DFT results

* tetragonal Ga$_{4}$Zn$_{3}$MgY$_{2}$ (P$\bar{4}$m2): r²SCAN ε$_{1}$ at 633 nm -3.4, ε″(633 nm) 27
* triclinic PbCa$_{2}$Si$_{3}$O$_{9}$ (P$\bar{1}$): r²SCAN electric field gradient V$_{zz}$ at Pb -21.5 ×10²¹ V/m², lead electric field gradient (EFG) asymmetry parameter 0.85
* hexagonal Ag$_{3}$Mg$_{2}$Sr (P6/mmm): r²SCAN formation energy from the elements -0.19 eV atom⁻¹
* SrY3Rh8 (R3m): r²SCAN formation energy from the elements -0.65 eV atom⁻¹
* cubic Sc$_{2}$ZnO$_{4}$ (Fd$\bar{3}$m): r²SCAN ratio of bulk modulus to shear modulus 2.05, longitudinal sound velocity 7.87 km/s, transverse speed of sound 4.28 km/s, average sound speed v$_{avg}$ 4.77 km/s, T$_{D}$ 623 K, minimum lattice thermal conductivity 1.8 W/m-K
* hexagonal V$_{2}$TiB$_{6}$ (P6/mmm): r²SCAN (remark: metallic, and in good metals electrons carry most of the heat) ratio of bulk modulus to shear modulus 1.08, longitudinal sound velocity 11.3 km/s, transverse speed of sound 7.26 km/s, average sound speed v$_{avg}$ 7.97 km/s, T$_{D}$ 1187 K, minimum lattice thermal conductivity 3.6 W/m-K
* Li3Pu3SnS8 (R-3m): r²SCAN shortest Sn–S bond length 2.60 Å, shortest Li–S bond length 2.72 Å, shortest Pu–S bond length 2.77 Å
* monoclinic TlH$_{2}$F$_{3}$ (C2/c): r²SCAN mean atoms-in-molecules (AIM) charge on Tl 0.91 e, mean atoms-in-molecules (AIM) charge on H 0.74 e, mean atoms-in-molecules (AIM) charge on F -0.80 e